r2SCAN on r2SCAN+rVV10 geometries gives the adsorbed product of the step O-Ru(C5H5)(CO)2* + H2O → O-Ru(OH)(CO)2* + CpH (earlier: RuCpEt(CO)2 binds at O-H and loses Et as C2H6) on α-cristobalite SiO2(101) slab with single (Q3) silanols at a coverage of 4.9 nm⁻² (coverage 0.61 per nm²) (remark: the product may have lower forms) an E_vac(with adsorbate) − E_vac(without adsorbate) of -0.32 eV.
r2SCAN on r2SCAN+rVV10 geometries gives reacted Si2H6 (split into ClH3Si (with Cl from the slab, with no bond to the surface) and SiH3 (on Si)) on Si(100)-(2×1), with one Cl on each dimer atom (coverage 0.85 per nm²) (remark: other products may be lower) an E_vac(with adsorbate) − E_vac(without adsorbate) of -0.03 eV.
r2SCAN on r2SCAN+rVV10 geometries predicts that reacted F2 (split into 2 × F (on Ti)) on bare (101) surface of anatase TiO2 (coverage 0.86 per nm²) (remark: other products may be lower) has an E_vac(with adsorbate) − E_vac(without adsorbate) of 0.31 eV.
r2SCAN on r2SCAN+rVV10 geometries gives the adsorbed product of the step N-H* + N-SiH3* → (N)2SiH2* + H2 (earlier: SiH3(NiPr2) binds at N-H and loses NiPr2 as HNiPr2) on NH2/NH-terminated β-Si3N4(0001) with 6.0 NH2 nm⁻² and 6.0 NH nm⁻² (coverage 0.67 per nm²) (remark: the product may have lower forms) an E_vac(with adsorbate) − E_vac(without adsorbate) of 0.25 eV.
r2SCAN on r2SCAN+rVV10 geometries gives intact adsorbed H2O on am-HfO2 with a surface OH concentration of 6.7 per nm² (coverage 0.84 per nm²) (remark: one small patch, and a learned potential made the glass) an E_vac(with adsorbate) − E_vac(without adsorbate) of -0.32 eV.
r2SCAN on r2SCAN+rVV10 geometries predicts that reacted SiF4 (split into F3Si (on O and Zr) and F (on Zr)) on ZrO2(-111) (monoclinic, clean surface) (coverage 0.75 per nm²) (remark: other products may be lower) has an E_vac(with adsorbate) − E_vac(without adsorbate) of 0.25 eV.
r2SCAN on r2SCAN+rVV10 geometries gives the adsorbed product of the step O-AlMeCl* + H2O → O-AlCl(OH)* + CH4 (earlier: AlMe2Cl monomer binds at O-H and loses Me as CH4) on am-InGaZnO4 with a surface OH concentration of 6.9 per nm² (coverage 0.86 per nm²) (remark: one small patch, and a learned potential made the glass; the surface is metastable, as it has a lower form; the product may have lower forms) an E_vac(with adsorbate) − E_vac(without adsorbate) of 0.49 eV.
r2SCAN on r2SCAN+rVV10 geometries predicts that adsorbed atomic O on am-Al2O3 with a surface OH concentration of 7.2 per nm² (coverage 0.90 per nm²) (remark: one small patch, and a learned potential made the glass; the surface is metastable, as it has a lower form; at best metastable, as a reacted form is lower; a bond of the surface opens) has an E_vac(with adsorbate) − E_vac(without adsorbate) of 0.07 eV.
r2SCAN on r2SCAN+rVV10 geometries predicts that the adsorbed product of the step O-H* + HfCl4 → O-HfCl3* + HCl on hydroxylated rutile SnO2(110), with 4.7 terminal OH and 4.7 bridging OH per nm² (coverage 0.78 per nm²) (remark: the product may have lower forms) has an E_vac(with adsorbate) − E_vac(without adsorbate) of 0.82 eV.
r2SCAN on r2SCAN+rVV10 geometries predicts that the adsorbed product of the step O-H* + SiMe3(NMe2) → O-SiMe3* + HNMe2 on hydroxylated MgO(111) substrate with 13.1 × 10¹⁴ bridging OH groups/cm² (coverage 1.09 per nm²) (remark: the product may have lower forms) has an E_vac(with adsorbate) − E_vac(without adsorbate) of 0.63 eV.